First-principles data

Formula  Space group  System  Functional  Remark  Result
monoclinic HfO₂  -  Re substitutional on Hf (Re_Hf), spin magnetic moments of 3 and 2 μB in charge states 0 and -1, respectively  HISS  the host also self-traps holes; such values missed their lab check  Eem for hole capture at q = -1 (vertical, if radiative) 4.33 eV; vertical absorption energy for exciting a valence band electron to the defect at charge 0 6.16 eV
β-Si₃N₄  P6₃/m, #176  Cd substitutional on Si (Cd_Si), spin magnetic moments of 1 and 2 μB in charge states +1 and 0, respectively  HISS  the spin is unsure; a lower electronic state was found; such values missed their lab check  vertical transition energy for radiative electron capture, initial charge state +1 1.71 eV; vertical absorption energy for exciting a valence band electron to the defect at charge +1 4.92 eV
4H-SiC  -  B–vacancy defect pair (B_Si–V_Si), both defect sites at hexagonal (h) Si positions, net magnetization 2 μB in charge state -1 and 3 μB in charge state -2, with charge state -1 in a metastable structure  r²SCAN  may be a broken-symmetry spin state; the spin is unsure; the pair isn't bound at some charges; such energies were too low in their lab check  vertical transition energy for radiative electron capture, initial charge state -1 1.01 eV; vertical photoionization energy for electron emission from charge state -2 1.44 eV; Eem for hole capture at q = -2 (vertical, if radiative) 1.17 eV; vertical absorption energy for exciting a valence band electron to the defect at charge -1 1.59 eV
diamond cubic Si  Fd-3m  Rh on Si's site, net spin 1 μB at charge 0 and 0 μB at charge -1  HSE06  such energies were too low in their lab check  vertical transition energy for radiative electron capture, initial charge state 0 0.07 eV; vertical photoionization energy for electron emission from charge state -1 0.45 eV; Eem for hole capture at q = -1 (vertical, if radiative) 0.69 eV; vertical absorption energy for exciting a valence band electron to the defect at charge 0 1.07 eV